Computed values

We ran r2SCAN on W substituting for Ti (W_Ti) in RuVTi (space group #107) (1 in 9) and found that its density of states within about 0.4 eV of the Fermi level is 0.490 states/eV per atom. We ran PBEsol+SOC on neutral interstitial H (H_i) in SnAgSb (space group #216) (24-atom cell, from the pure elements) and found that its formation energy is 0.96 eV. We ran optB88-vdW on Pd2SrAs2P2 (space group #71) and found that its formation energy is -0.47 eV/atom. We ran HSE06 on a neutral Te monovacancy (V_Te) in In2CuAgSe2Te2 (space group #5) (32-atom cell) and found that its computed widest gap near the Fermi level is 0.585 eV and its computed gap between filled and empty levels is 0.585 eV. When Cr substituting for Cd (Cr_Cd) in wurtz-stannite CdCu2SiS4 (1 in 4) is calculated with BEEF-vdW, the computed gap between filled and empty levels is 0.120 eV. When CuAuCaGe2 (space group #119) is calculated with r2SCAN, the lattice constant a is 4.253 Å and the lattice constant c is 10.42 Å. We ran SevenNet-l3i5 (machine-learned potential) on Ni2PdPtFe2 (space group #123) and found that its volume is 12.9 Å³/atom. We ran HSE06 on AlPrH6(11-20) surface (space group #166) (12.6 Å film) and found that its magnetic moment is 0.25 μB/atom. We ran r2SCAN+D3(BJ)-ATM on Zr substituting for Mg (Zr_Mg) in akimotoite (magnesium metasilicate) (1 in 8) and found that its substitution energy is 4.44 eV. We ran r2SCAN on a neutral Cs monovacancy (V_Cs) in TcCs2Br4I2 (space group #139) (36-atom cell) and found that its mean outward shift of the defect site's first shell of neighbours is -0.151 Å and its largest shift of a host atom is 0.341 Å. When Ga2IrSc(110) surface (space group #63) (3.8 Å film) is calculated with rMS-RPBEl (remark: doubtful), the density of states within about 0.2 eV of the Fermi level is 0.479 states/eV per atom. We ran r2SCAN on Au substituting for Cu (Au_Cu) in Cu3Au-type Cu3Pd (16.7% Au) and found that its density of states within about 0.4 eV of the Fermi level is 0.301 states/eV per atom.